Simulation summary

When a Si atom (bonded to 3 O and C) of intact adsorbed SiPh(OMe)3 on surface of dried amorphous SiO<sub>2</sub>, with exposed Si atoms under strain and 1.4 free OH per square nanometre (adsorbed at a surface density of 0.69 × 10¹⁴ per cm²) is calculated with PBEsol ΔSCF on r2SCAN+rVV10 geometries (remark: its lab check passed, but had no case like this; one small patch, and a learned potential made the glass; the surface is metastable, as it has a lower form; at best metastable, as a reacted form is lower), the Si 2p3/2 core-level binding energy (CLBE, from the surface's pre-adsorption vacuum level, aligned to one measured peak) is 108.41 eV and the silicon 2p3/2 core-electron binding energy shift (ΔCEBE) from the same level in the substrate is -0.16 eV.
We ran HSE06 ΔSCF on r2SCAN+rVV10 geometries on a surface Si atom (bonded to H and 3 Si; 2.9 Å below the adsorbate-free surface's top heavy atom) beside reacted HI (split into I (on Si) and H (on Si)) on Si(100)-(2×1) with every dimer capped by one OH and one H, the OH groups aligned on one side of the row (adsorbed at a surface density of 0.85 × 10¹⁴ per cm²) (remark: its lab check passed, but had no case like this; the surface is metastable, as it has a lower form; other products may be lower) and found that its Si 2p3/2 core-level binding energy (CLBE, from the surface's pre-adsorption vacuum level, aligned to one measured peak) is 103.68 eV and its silicon 2p3/2 core-electron binding energy shift (ΔCEBE) from the same level in the substrate is 0.00 eV.
When a surface Si atom (bonded to 4 Ni and Si, and to N of the adsorbate; level with the adsorbate-free surface's top heavy atom; one of 3 alike) beside intact adsorbed W(NtBu)2(NMe2)2 on clean (010) face of orthorhombic NiSi (Pnma, shortest axis b) (adsorbed at a surface density of 0.44 × 10¹⁴ per cm²) is calculated with RPBE ΔSCF on r2SCAN+rVV10 geometries (remark: its lab check passed, but had no case like this; the thin slab distorts; the surface is metastable, as it has a lower form; partly dissociated, with a bond stretched by over 18%), the Si 2p3/2 binding energy (referenced to the Fermi level, calibrated to one measured line) is 99.75 eV and the silicon 2p3/2 core-electron binding energy shift (ΔCEBE) from the same level in the substrate is 0.07 eV.
We ran HSE06 ΔSCF on r2SCAN+rVV10 geometries on a Si atom (in Cl3Si; bonded to 3 Cl, and to Si of the surface) of the adsorbed product of the step SiCl3* → SiCl2* + Cl* (earlier: Si2Cl6 dissociates at its bond to SiCl3; SiCl3 = trichlorosilyl) on bare β-Si<sub>3</sub>N<sub>4</sub> (0001) surface (adsorbed at a surface density of 0.67 × 10¹⁴ per cm²) (remark: its lab check passed, but had no case like this; the surface is metastable, as it has a lower form; the product may have lower forms) and found that its Si 2p3/2 core-level binding energy (CLBE, from the surface's pre-adsorption vacuum level, aligned to one measured peak) is 107.68 eV and its silicon 2p3/2 core-electron binding energy shift (ΔCEBE) from the same level in the substrate is 0.87 eV.